formula; space group; case; method; remark; ionization potential [eV]; expt.
AgPbAsS3; P21/c; (001) surface, 3.6 Å film; r²SCAN; -; 5.28; -
SnSi2Ge3(110) slab; C2/m; d_slab = 7.9 Å, hydrogen termination; r²SCAN; -; 4.64; -
Sr2CdAs2; Cmc21; (100) surface, 6.6 Å film; HLE16; -; 4.37; -
Hf2ZrSiC4(11-20) slab; P3m1; 8.7 Å thick; HSE; -; 3.86; -
MgCdSSe; Cm; (010) surface, 10.4 Å film; r²SCAN+D4; -; 6.33; -
SbSeCl; P63mc; nanosheet, 1 ML; GAM; doubtful; 6.59; -
SrThBr6 (strontium thorium bromide); -; iodine-on-bromine substitution (I(Br)) (next to 2 Th) in a sheet, sublattice concentration 1/24; r²SCAN; doubtful; 6.77; -
Ca2PbBr6; C2/m; sheet, 2 layers; r²SCAN+rVV10+SOC; -; 7.25; -
SnBr2; P-3m1; sheet, 1 layer; MS-PBEl; -; 6.47; -
Mg2NiBr6 (magnesium nickel bromide); C2/m; nanosheet, 2L; HSE03; -; 7.60; -
MgSn2O3; Pmm2; sheet, 2 layers; HISS+SOC; doubtful; 3.75; -
MoTe2 (molybdenum telluride); P-6m2; nanosheet, 2L; LAK; -; 4.86; MoTe2 (P63/mmc): ionisation energy = 4.9 eV ((0001) face, photoemission)